Calculated properties

Compound	Symmetry	Case	Method	Remark	Closest beryllium–oxygen distance, charge state +2 [angstrom]	Distance of the Be atom from the lattice site, charge +2 [angstrom]	Closest beryllium–oxygen distance, charge state +1 [angstrom]	Distance of the Be atom from the lattice site, charge +1 [angstrom]	Closest beryllium–oxygen distance, charge state -2 [angstrom]	Distance of the Be atom from the lattice site, charge -2 [angstrom]
ordered Hf0.5Zr0.5O2	P-1	beryllium substituting for zirconium (BeZr), ordered phase of the alloy	DD-RSH-CAM	this charge state isn't settled	1.56	1.13	1.52	1.27	1.52	1.07